Calculated properties

r²SCAN run on BaHLuO2 (Imma) finished: formation energy = -2.6 eV per atom
r²SCAN run on Al12Co10Li7Sr (Amm2) finished: formation energy = -0.3 eV per atom
r²SCAN run on Mg3Mn2N10Ti5 (P-1) finished: formation energy = -1.4 eV per atom
r2SCAN+rVV10 run on Bi3Rh2Sr3 (Cmcm) finished: formation energy = -0.7 eV per atom